DD-r2SCAN gives a defect pair of a La-for-Hf substitution and a Cu interstitial in monoclinic hafnia (space group P21/c, no. 14) (minimum-energy configuration at every charge state) (remark: not checked against measurements) a transition level above valence band (+2/+1) of 1.22 eV, a pressure coefficient of the transition level's height above the valence band (+2/+1) of -8 meV/GPa and a pressure coefficient of the transition level's depth below the conduction band (+2/+1) of 16 meV/GPa. PBEsol gives the band of the O-H stretch of weakly hydrogen-bonded OH bonded to Si (mixed with the O-H stretch of weakly hydrogen-bonded OH bonded to Hf and Si; one mode per cell) at the reacting site after the step O-HfBr3* + H → O-HfBr2* + HBr (earlier: HfBr4 binds at O-H and loses Br as HBr) on (101)-oriented alpha-cristobalite SiO2 with 4.9 Q3 Si-OH surface sites per nm² (slab model with a cell area of 1.6 nm²) (remark: the product may have lower forms) a mean length of the stretching bonds of 0.989 Å.